We ran HSE06 on r²SCAN geometries on an In atom (neighbours O at 2.07, 2.07, 2.12, 2.18 and 2.21 Å; nearest metal Zn at 3.03 Å; 4.06 Å from the defect) at an O vacancy (charge +1; the missing O was bonded to 2 In, 1 Ga and 1 Zn; nearest metals In at 1.7 Å, Ga at 1.8 Å, Zn at 2.6 Å, In at 2.6 Å and Ga at 3.7 Å) in a-InGaZnO (In:Ga:Zn = 1:3:2) (remark: not checked against measurements; a learned potential made the glass; this method's Ga and In couplings were 30 to 70% too small in two measured radicals; the isotropic part lacks core polarization; this form is never the stable one in HSE06) and found that its isotropic ¹¹⁵In hyperfine coupling is -20.1 MHz, its principal ¹¹⁵In hyperfine value (smallest in size) is -19.7 MHz, its principal ¹¹⁵In hyperfine value (middle in size) is -20.2 MHz and its principal ¹¹⁵In hyperfine value (largest in size) is -20.5 MHz. We ran r²SCAN-D4//ωB97X-D3(BJ) on the product complex of the gas-phase ligand exchange Rh(CH2CHCH2)3 + SiH3N(CH3)2 → Rh(CH2CHCH2)2(N(CH3)2) + SiH3CH2CHCH2 (singlet state) (remark: not checked against measurements) and found that its enthalpy at 298 K relative to the separated reactants is 84.2 kJ/mol.